Q: What does DFT-r2SCAN give for Hf2NiPdCu2Ga2 (P-4m2)?
A: The field gradient Vzz (Ga) is 1.27 ×10²¹ V/m², the field gradient's asymmetry (Ga) is 0.28, the quadrupole coupling size (Ga) is 5.25 MHz and the highest NQR line (Ga) is 2.66 MHz.

Q: What does DFT-r2SCAN give for Mg2PdSn (P63/mmc)?
A: The field gradient Vzz (Mg) is -0.46 ×10²¹ V/m², the field gradient's asymmetry (Mg) is 0.00, the quadrupole coupling size (Mg) is 2.20 MHz, the highest NQR line (Mg) is 0.659 MHz, the field gradient Vzz (Pd) is 3.26 ×10²¹ V/m² and the field gradient's asymmetry (Pd) is 0.00.